a free-standing (010) film of 6 cation layers cut from antipolar orthorhombic (Pbca) ZrO2, indexed on a 10.1 × 5.3 × 5.1 Å cell, bare / r²SCAN+rVV10 (remark: not checked against measurements) / surface stress along the cell's 5.08 Å edge (positive if tensile) -2.26 N/m / surface stress perpendicular to the cell's 5.08 Å edge (positive if tensile) -4.36 N/m / magnitude of the shear surface stress along the cell's 5.08 Å edge 0.00 N/m